[PET-MAD-S 1.6 (machine-learned potential)] tetragonal ScCuF2Br2 [P4mm] (remark: doubtful: it includes the strain energy of another functional's geometry): heat of formation = -2.3 eV per atom
[r2SCAN] In2AsSb [R3m]: heat of formation = -0.3 eV per atom
[PBEsol] orthorhombic Cu-Sn-Ga compound Cu6SnGa [Pmm2]: heat of formation = -0.1 eV per atom
[r2SCAN+D3(BJ)] trigonal In8Te4Se3S [P3m1]: heat of formation = -0.5 eV per atom
[PET-MAD-S 1.6+D3(BJ) (machine-learned potential)] tetragonal zirconium sulfide (ZrS2) [P4_2/nmc]: heat of formation = -1.7 eV per atom [experiment: ZrS2 (P-3m1): formation enthalpy = -135.3 kcal/mol (298 K)]
[LAK] orthorhombic potassium lanthanum hafnium oxide (KLaHf2O6) [Amm2] (remark: doubtful: it includes the strain energy of another functional's geometry): heat of formation = -3.7 eV per atom
[MACE-MPA-0 (machine-learned potential)] tetragonal lithium lead tantalum oxide (Li2PbTa2O7) [I4/mmm]: heat of formation = -2.6 eV per atom
[PBEsol] orthorhombic strontium lutetium copper sulfide (SrLuCuS3) [Cmcm]: heat of formation = -1.7 eV per atom
[PBE] InAlPSb [P3m1]: heat of formation = -0.1 eV per atom
[LDA] PtNi3GeSi3 [Pm] (remark: doubtful: it includes the strain energy of another functional's geometry): heat of formation = -0.5 eV per atom
[r2SCAN+rVV10] cubic Ni-Ag compound NiAg3 [Pm-3m] (remark: doubtful: it includes the strain energy of another functional's geometry): heat of formation = 0.2 eV per atom
[PBEsol] NiSi2 [Fm-3m]: heat of formation = -0.4 eV per atom [experiment: formation enthalpy = -94.5 kJ/mol (298 K)]
[PBEsol] tetragonal barium rhodium niobium oxide (Ba3RhNbO7) [I4mm]: heat of formation = -2.5 eV per atom
[PET-MAD-S 1.6 (machine-learned potential)] cubic sodium yttrium gold chloride (Na2YAuCl6) [Fm-3m]: heat of formation = -1.7 eV per atom
[PBEsol] monoclinic Al5N2Sb2As [C2]: heat of formation = -0.5 eV per atom
[MACE-MPA-0 (machine-learned potential)] trigonal CoCrSeTe [P3m1]: heat of formation = -0.1 eV per atom
[WC] Ga3AlP2As2 [Cm] (remark: doubtful: it includes the strain energy of another functional's geometry): heat of formation = -0.4 eV per atom
[LAK] tetragonal scandium yttrium nitride (ScYN2) [P4/mmm]: heat of formation = -1.9 eV per atom
[optB88-vdW] tetragonal Nb-Re compound NbRe2 [I4/mmm]: heat of formation = 0.0 eV per atom
[r2SCAN] tetragonal hafnium niobium oxide (HfNbO4) [P-4m2] (remark: doubtful: it includes the strain energy of another functional's geometry): heat of formation = -3.2 eV per atom
[PBEsol+D3(BJ)] GeSiO4 [C2], C2 order with 38% unlike pairs (remark: doubtful: it includes the strain energy of another functional's geometry): heat of formation = -2.3 eV per atom
[SevenNet-l3i5 (machine-learned potential)] trigonal hafnium tin selenide (HfSnSe4) [P-3m1] (remark: doubtful: it includes the strain energy of another functional's geometry): heat of formation = -0.8 eV per atom
[revTPSS] rhombohedral magnesium zinc oxide (MgZn3O4) [R3m] (remark: doubtful: it includes the strain energy of another functional's geometry): heat of formation = -1.7 eV per atom
[RPBE] hexagonal copper magnesium oxide (CuMgO2) [P-6m2]: heat of formation = -1.5 eV per atom
[PBE+D3(BJ)] monoclinic Re2S3Se [Cm]: heat of formation = -0.4 eV per atom
[r2SCAN+rVV10] HfTiVN3 [P-3m1], P-3m1 order with 33% unlike pairs (remark: doubtful: it includes the strain energy of another functional's geometry): heat of formation = -1.8 eV per atom
[RPBE] tetragonal SnSi4C5 [I-4m2] (remark: doubtful: it includes the strain energy of another functional's geometry): heat of formation = 0.0 eV per atom
[LDA] tetragonal zinc tin oxide (ZnSnO2) [P4mm]: heat of formation = -1.5 eV per atom
[LDA] Hf2CN [R-3m] (remark: doubtful: it includes the strain energy of another functional's geometry): heat of formation = -1.6 eV per atom
[LAK] trigonal tin germanide (SnGe3) [P3m1] (remark: doubtful: it includes the strain energy of another functional's geometry): heat of formation = 0.1 eV per atom
[PET-OMAD-S (machine-learned potential)] monoclinic gallium aluminum nitride (Ga5AlN6) [Cm]: heat of formation = -0.8 eV per atom
[PET-OMAD-S (machine-learned potential)] trigonal InScBN3 [P-3m1]: heat of formation = -0.1 eV per atom